When La on Al's site next to interstitial O in α-Al2O3 (R-3c) (charge +1, spin 1/2, about C1 symmetry, nucleus: O with 3 Al at 1.84 to 1.95 Å and 1 La at 2.52 Å, 3.34 Å from the atom with the most spin) is calculated with HSE06 hybrid DFT, the smallest-magnitude principal value of the ¹⁷O hyperfine tensor is -4.98 MHz, the oxygen-17 hyperfine interaction tensor eigenvalue with the middle absolute value is -5.07 MHz, the ¹⁷O HFC principal value Aii (greatest in magnitude) is -31.7 MHz and the core-polarisation term of the isotropic ¹⁷O HFCC is 7.18 MHz.
When a Ga atom (neighbours O at 1.81, 1.85, 1.87 and 1.88 Å; nearest metal Ga at 2.81 Å; 2.11 Å from the defect) at an O vacancy (charge +2; the missing O was bonded to 3 Ga; nearest metals Ga at 2.1 Å, Ga at 2.2 Å, Ga at 3.0 Å, Ga at 3.1 Å and Ga at 3.3 Å) in amorphous Ga2O3 is calculated with LAK on r2SCAN geometries (remark: such values missed their lab check; a learned potential made the glass), the ⁷¹Ga QCC (C_Q) is -17.1 MHz and the electric field gradient asymmetry parameter is 0.83.
We ran PBEsol ΔSCF on r2SCAN+rVV10 geometries on an O atom (in C4H10AlO; bonded to C and Al, and to Hf of the surface) of reacted AlMe2(OiPr) (split into C4H10AlO (on Hf and O) and CH3 (on Hf)) on clean m-HfO2(001) (at a coverage of 0.95/nm²) (remark: its lab check passed, but had no case like this; the surface is metastable, as it has a lower form; other products may be lower) and found that its O 1s binding energy (referenced to the vacuum level of the adsorbate-free surface, calibrated to one measured line) is 537.51 eV and its O 1s relative binding energy (substrate line set to zero) is 1.33 eV.
When a complex of an O monovacancy and a Sc-on-Hf substitution in HfO4Zr (Pc) (polar orthorhombic phase, Hf and Zr in alternate (001) planes, charge 0, spin 1/2, on the O site with 2 Hf and 1 Zr at a mean 2.11 Å, about C1 symmetry, nucleus: O with 2 Hf at 2.09 to 2.34 Å and 2 Zr at 2.18 to 2.22 Å, 2.22 Å from the atom with the most spin) is calculated with DD-PBE0 on HSE06 geometries, the ¹⁷O isotropic hyperfine coupling constant is -11.7 MHz, the electron–nuclear dipolar coupling constant T for ¹⁷O (A∥ = A_iso + 2T) is -3.97 MHz and the ∫(ρ↑ − ρ↓) dV over the atom's Voronoi cell is 0.066 electrons.
We ran r2SCAN meta-GGA on an O atom (neighbours Zn at 2.02 Å (which has 4 O), In at 2.04 Å (4 O), Zn at 2.13 Å (4 O), In at 2.23 Å (6 O); 2.51 Å from the defect) at an O vacancy (charge +2; the missing O was bonded to 2 In and 2 Zn; nearest metals In at 2.1 Å, Zn at 2.2 Å, In at 2.6 Å, Zn at 2.8 Å and In at 3.4 Å) in amorphous In-Ga-Zn oxide (In:Ga:Zn = 5:1:3) (remark: such values missed their lab check; a learned potential made the glass) and found that its ¹⁷O QCC (C_Q) is 3.63 MHz and its electric field gradient asymmetry parameter is 0.36.
We ran HSE06-D3(BJ)//r2SCAN+rVV10 with a ωB97M-V cluster correction on the etch step (*O)2SiF2 + HF(g) → (*O)SiF3 + *OH (HF breaking the Si-O back bond; once the site has reacted with 1 HF) on amorphous SiO2 with 1.4 free OH per nm² (at the Si that starts bonded to F at 1.58, F at 1.58, O at 1.59 and O at 1.61 Å, whose 1.59 Å bond breaks, 1.45 nm² cell) (remark: not checked against measurements; one patch of a glass that a learned potential made; one site of one small amorphous model; the surface is metastable, as it has a lower form) and found that its E_ads of the reactant (negative if bound) is -0.48 eV.
When the breaking of the Ge-Si bond in a cluster model of SiGe, Ge(SiH3)3-SiH3, by HF with H3O⁺ participation in the aqueous phase (adduct-free direct pathway, 1 M etchant as a preformed complex, 3 added explicit waters) is calculated with LC-ωPBE-D3(BJ)/SMD//B3LYP-D4 (remark: this method missed its lab check), the complexation free energy at 25 °C (reactant complex minus separated reactants) is 31.8 kJ/mol, the transition-state free energy at 25 °C for germanium–fluorine bond formation, germanium–silicon bond cleavage and 3 hydrogen transfers, referenced to infinitely separated reactants is 205.0 kJ/mol and the relative free energy of the product complex (PC) at 25 °C, with the sum of the isolated reactants set to zero is 44.9 kJ/mol.
We ran r2SCAN+rVV10 on tetragonal P42/nmc Hf0.5Zr0.5O2 co-doped with La on 3.12% of cation sites and H on 1.56% of anion sites (σ = 0, single SQS configuration, Zr16Hf15LaO63H) and found that its mean net Bader charge of La is 2.12 e, its mean net Bader charge of Hf is 2.74 e, its mean net Bader charge of Zr is 2.69 e, its mean net Bader charge of O is -1.36 e and its mean net Bader charge of H is -0.61 e.
We ran r2SCAN meta-GGA on O-deficient site (V_O) with added S close to the a-SiO2/a-InGaZnO4 interface (3.3 Å from interface 1 on the amorphous InGaZnO4 side) (remark: one site in one model; includes a wider rearrangement of the stack; a lower structure may be missing; not checked against measurements) and found that its Eb(S) at constant q = +2 (vs. free S atom, Eb > 0 means bound) is 1.66 eV.
We ran ωB97M-V/SMD//B3LYP-D4 on the first intermediate in the aqueous cleavage of the Si-N bond of Si(NH2)(OH)2-N(SiH3)2 (a cluster model of silicon nitride) by OH⁻ with N(CH3)4⁺ (3 further explicit waters, etchant at 1 mol/L, its parts already together, associative path; at this point: adduct) and found that its WBI(Si–N_leaving) is 0.66, its IAO-derived charge of the silicon center is 1.76 e and its q_IAO(leaving N) is -1.32 e.
When a Co-on-Ti substitution in tetragonal O3SrTi (M_tot = 3 μ_B at q = 0, M_tot = 4 μ_B at q = -1, metastable state at q = 0) is calculated with HSE06 hybrid DFT (remark: depends on the cell's size; may include a distortion of the host itself; such energies were too low in their lab check), the vertical emission energy for recombination of a conduction band electron with the defect in charge state 0 is 1.41 eV and the vertical photoionisation energy for hole release from charge state 0 is 1.94 eV.
When an O atom (bonded to 3 In and 1 Zn at 1.89 to 2.37 Å) in a-InGaZnO (In:Ga:Zn = 10:1:1) (quenched, defect-free, sample ID 7) is calculated with LAK on r2SCAN geometries (remark: such values missed their lab check; a learned potential made the glass), the ¹⁷O QCC (C_Q) is 2.29 MHz.
We ran r2SCAN meta-GGA on O on As's site next to Si on Ga's site in zinc-blende GaAs (F-43m) (charge 0, Cs symmetry, local vibrational mode: the 4th highest of 4) and found that its harmonic vibrational frequency is 321 cm-1, its harmonic frequency with the defect's ²⁸Si replaced by ³⁰Si is 314 cm-1 and its harmonic vibrational frequency with ¹⁸O substituted for ¹⁶O at the defect O atom is 318 cm-1.
We ran r2SCAN meta-GGA on an O atom (bonded to 2 In and 2 Ga; 2.82 Å from the defect) at an O vacancy holding two H (charge 0; as two H on metals; the missing O was bonded to 2 In, 1 Ga and 1 Zn; nearest metals Zn at 1.7 Å, Ga at 2.0 Å, In at 2.8 Å, In at 2.8 Å and In at 3.2 Å) in amorphous In-Ga-Zn oxide (In:Ga:Zn = 3:2:1) (remark: not checked against measurements; a learned potential made the glass; includes a lasting rearrangement of the glass; with the core hole its sign may differ) and found that its initial-state contribution to the O 1s binding energy shift from the average over O atoms in the defect-free film is -0.32 eV and its ΔEB(O 1s, initial state) with respect to the same site in the defect-free cell is -0.20 eV.
We ran PBEsol on HSE06 geometries on an O vacancy with added N (charge +4; spin moment 1 μB; 0.3 Å into the amorphous HfO2 from the interface; nearest its centre are N at 0.0 Å, O at 1.3 Å and O at 1.4 Å) in a stack of amorphous HfO2 film on amorphous InGa3Zn2O8 (remark: atoms' shifts narrowly missed their lab check; one small model of the interface; includes a wider rearrangement of the stack; atoms move off their sites) and found that its defect-induced initial-state O 1s binding-energy shift for one atom 3.5 Å from the defect center (lower-valued of 2 site types at that distance) is 0.43 eV, its average initial-state O 1s BE shift due to the defect for the 2 atoms in the higher-valued of 2 groups 3.5 Å from its center is 0.79 eV and its defect-induced O 1s BE shift in the initial-state approximation (one atom, 3.6 Å from the defect center) is 0.52 eV.
When a complex of an O-on-N substitution and a Fe-on-Ga substitution in wurtzite GaN (charge +1, spin 5/2, about Cs symmetry, nucleus: Fe with 3 N at 1.94 Å and 1 O at 2.03 Å, part of the defect and with the most spin) is calculated with r2SCAN on HSE06 geometries (remark: transition-metal guests' couplings missed their lab check; the orbital term is left out, and may be large), the isotropic ⁵⁷Fe hyperfine coupling constant A_iso is -9.29 MHz and the axial component T of the ⁵⁷Fe hyperfine tensor (A∥ = a_iso + 2T) is -0.12 MHz.
When an In atom (with a share of the trapped electrons; neighbours O at 2.12, 2.23, 2.33, 2.47 and 2.53 Å; nearest metal In at 3.02 Å; 4.18 Å from the defect) at interstitial H (charge -1; as a hydroxyl; nearest metals Zn at 2.4 Å, Zn at 2.5 Å, Ga at 2.9 Å, Ga at 3.2 Å and In at 3.3 Å) in a-InGaZnO (In:Ga:Zn = 3:1:2) is calculated with HSE06 ΔSCF on r2SCAN geometries (remark: not checked against measurements; a learned potential made the glass; it may ionize in a larger cell; metals trap two of the electrons, and in HSE06 such forms are almost never as stable as charge +1; includes a lasting rearrangement of the glass; without the cell's charged background, about 0.2 eV higher per unit of positive charge), the In 3d chemical shift in binding energy, referenced to the average of all In sites in the defect-free film is -0.84 eV.
We ran DD-PBE0 on HSE06 geometries on Ca on Al's site next to Mg on Al's site in wurtzite AlN (P63mc) (charge +1, spin 3/2, about Cs symmetry, nucleus: Al with 4 N at 1.86 to 1.89 Å, 1.86 Å from the atom with the most spin, mean of 2 alike) (remark: a state with opposed spins is lower; the ground state is unsure) and found that its ²⁷Al nuclear quadrupole coupling constant (NQCC) is -3.67 MHz and its ∫(ρ↑ − ρ↓) dV over the atom's Voronoi cell is -0.002 electrons.
We ran harmonic transition-state theory on rev-vdW-DF2 on the reaction Ir(cyclo[CH2CHCHCHCHCH])(EtCp)* → Ir(EtCp)* + cyclo[CH2CHCHCHCHCH]* on Ir(100) (remark: this method missed its lab check on barriers; an adsorbate's ring lies on the surface, and has nearly left its metal) and found that its log10 of the forward rate constant in s⁻¹ at 200 °C is 5.1, its log10 of the forward rate constant in s⁻¹ at 300 °C is 6.4 and its log10 of the forward rate constant in s⁻¹ at 400 °C is 7.4.
We ran RPBE//rev-vdW-DF2 on the reaction (CH3)2NNH2* → CH3N(CH2)NH2* + H* on Ru(0001) precovered with 1.9 chd per nm² (1.59 nm² cell, chd: 1,3-cyclohexadiene) (remark: the reactant is unbound in this method, so this means little) and found that its forward barrier Ea,fwd, referenced to the adsorbed reactant is 0.76 eV.
We ran HSE06 hybrid DFT on a complex of a P-on-Si substitution and a C-on-Si antisite in 4H-CSi (4H polytype, charge 0, spin 1/2, on the quasi-cubic site of Si and the quasi-cubic site of Si, about C1 symmetry, nucleus: Si with 4 C at 1.88 to 1.93 Å, 3.03 Å from the atom with the most spin) (remark: this charge is never the stable one) and found that its ∫(ρ↑ − ρ↓) dV over the atom's Voronoi cell is 0.015 electrons, its Ns↑ − Ns↓ in the atom's PAW sphere is 0.002 electrons, its net p-electron spin within the atom's projector augmented-wave sphere is 0.004 electrons and its Nd↑ − Nd↓ in the atom's PAW sphere is 0.002 electrons.
We ran detailed balance with unit sticking on optB88-vdW//rev-vdW-DF2 on MoBr3 adsorbed on Si-terminated Mo5Si3(110) (remark: the same calculation in rev-vdW-DF2 missed its lab check on binding energies) and found that its log10 of the rate constant for desorption in s⁻¹ at 200 °C is -34.7, its log10 of the rate constant for desorption in s⁻¹ at 300 °C is -25.4 and its log10 of the rate constant for desorption in s⁻¹ at 400 °C is -18.9.
We ran transition-state theory on PBEsol with r2SCAN+rVV10's prefactor on a S adatom on Au(100) (remark: the same calculation in r2SCAN+rVV10 missed its lab check on barriers) and found that its rate constant k_hop(25 °C) per path, easiest direction is 4300 s⁻¹, its rate constant k_hop(100 °C) per path, easiest direction is 240000 s⁻¹, its rate constant k_hop(250 °C) per path, easiest direction is 2.3e+07 s⁻¹ and its rate constant k_hop(400 °C) per path, easiest direction is 2.8e+08 s⁻¹.
When atomic N adsorbed on β-Si3N4(0001) with 6.0 Si-H and 6.0 NH per nm² (coverage 0.67 per nm²) is calculated with r2SCAN+rVV10 (remark: not checked against measurements; at best metastable, as a reacted form is lower in r2SCAN+rVV10; a bond of the surface opens), the adsorption energy, defined as E(adsorbate/surface) − E(surface) − E(free adsorbate) is -1.78 eV and the binding energy relative to ½ N2 (negative = more stable than ½ N2) is 3.01 eV.